Simulation summary

BaLa2SnO6 [P2_1/c], Ti incorporated on the Sn sublattice, 1 in 4; DFT-r2SCAN; substitution energy: -4.37 eV
CoRhCu2Al4 [Cmm2]; PET-OMat-S (machine-learned potential); energy of mixing from RhCuAl2 and CoCuAl2 in the Cmme structure: 7.073 meV/atom
MnFe2PdCo2 [P2/m]; MACE-MPA-0 (machine-learned potential); volume: 12.7 Å³ per atom
Si (silicon) [P2_1/m], (110) surface, 9.7 Å film, hydrogen-capped; DFT-r2SCAN; ionization potential: 4.88 eV
(100)-oriented V5Au surface [Cmmm], 6.5 Å film; DFT-HSE06; density of states within about 0.2 eV of the Fermi level: 0.814 states/eV per atom
TiAlBr5Cl [P1]; MACE-MPA-0 (machine-learned potential); volume: 26.5 Å³ per atom
(100)-oriented Pt2Au surface [I4/mmm], 8.4 Å film; v2-sregTM; work function: 5.17 eV
(10-10)-oriented Mg2NiSi surface [P6_3/mmc], 10.6 Å film; DFT-PBEsol; work function: 3.53 eV